Computed values

Crystal	Case	Functional	Remark	avg. total IAO charge on outer H₂O [e]
aqueous C6H21N4³⁺	singlet, protonated at amine N ×3; ligand, in any protonation state: triethylenetetramine	ωB97M-V/SMD//B3LYP-D4 with 12 explicit outer waters	-	0.41
C5H11NO2S in an aqueous medium	singlet, protonated at amine N; ligand, in any protonation state: L-methioninate	ωB97M-V/SMD//B3LYP-D4 with 12 explicit outer waters	-	-0.15
[Ce(OH)4(H2O)2] in aqueous solution	octahedral, singlet	ωB97M-V/SMD//B3LYP-D4 with 12 explicit outer waters	-	0.01
aqueous [Ti(OH)4(H2O)2]⁻	octahedral, doublet	ωB97M-V/SMD//B3LYP-D4 with 12 explicit outer waters	-	-0.46
[WO(OH)5]2- (solvent: water)	octahedral, doublet	ωB97M-V/SMD//B3LYP-D4 with 12 explicit outer waters	-	-0.69
NH3OH monocation in an aqueous medium	singlet, protonated at O on N and amine N; ligand, in any protonation state: hydroxylamine	ωB97M-V/SMD//B3LYP-D4 with 12 explicit outer waters	-	0.28
[V(OH)3(H2O)3] in aqueous solution	octahedral, triplet	ωB97M-V/SMD//B3LYP-D4 with 12 explicit outer waters	-	-0.07
aqueous [Ti(OH)3(H2O)3]	octahedral, doublet	ωB97M-V/SMD//B3LYP-D4 with 12 explicit outer waters	-	-0.08
aqueous C6H7N3O2²⁻	singlet; ligand, in any protonation state: L-histidinate	ωB97M-V/SMD//B3LYP-D4 with 12 explicit outer waters	-	-0.75
C7H4O3²⁻ in water	singlet; ligand, in any protonation state: salicylate	ωB97M-V/SMD//B3LYP-D4 with 12 explicit outer waters	-	-0.62
C4H8NO4 monocation in an aqueous medium	singlet, protonated at amine N and carboxyl O ×2; ligand, in any protonation state: L-aspartate	ωB97M-V/SMD//B3LYP-D4 with 12 explicit outer waters	-	0.30
C2H8N2 in an aqueous medium	singlet; ligand, in any protonation state: ethylenediamine	ωB97M-V/SMD//B3LYP-D4 with 12 explicit outer waters	a structure keeps a stray imaginary mode	-0.23
C2H8O7P2 in an aqueous medium	singlet, closed by a hydrogen bond from an acidic OH to another of its oxygens, protonated at alcohol O and phosphoryl O ×4; ligand, in any protonation state: 1-hydroxyethane-1,1-diphosphonate	ωB97M-V/SMD//B3LYP-D4 with 12 explicit outer waters	-	0.26
[Sn(OH)6]2- (solvent: water)	octahedral, singlet	ωB97M-V/SMD//B3LYP-D4 with 12 explicit outer waters	-	-0.73
aqueous C6H5O3⁻	singlet; ligand, in any protonation state: maltolate	ωB97M-V/SMD//B3LYP-D4 with 12 explicit outer waters	-	-0.41
[V(OH)2(H2O)4]⁺ in aqueous solution	octahedral, triplet	ωB97M-V/SMD//B3LYP-D4 with 12 explicit outer waters	-	0.31
[Ni(H2O)6]³⁺ dissolved in water	octahedral, doublet	ωB97M-V/SMD//B3LYP-D4 with 12 explicit outer waters	-	1.05